{"compound": "MgCdZnO3", "space_group": "P3m1", "method": "DFT-PBE", "wavenumber of the lowest-lying optical phonon at the Brillouin zone centre (negative if imaginary) [cm^-1]": 60.35}
{"compound": "ordered Sn0.125Si0.875C", "space_group": "R3m, no. 160", "system": "+3% biaxial strain parallel to (0001), zero out-of-plane strain", "method": "GFN1-xTB (tight binding)", "direction-averaged hole mass mh (harmonic mean) [m₀]": 1.080}
{"compound": "ReTaNb2", "space_group": "P2/m, no. 10", "system": "constrained to the Nb2VRe lattice", "method": "DFT-r2SCAN", "N(E) within ~0.2 eV of EF [states/eV per atom]": 0.576, "avg. Fermi velocity vF [10⁵ m/s]": 6.625}
{"compound": "MnFeCo2Ni4", "space_group": "Pmm2", "system": "+1% biaxial strain in the (010) plane", "method": "PET-OMat-S (machine-learned potential)", "cell volume per atom [Å3/atom]": 11.2}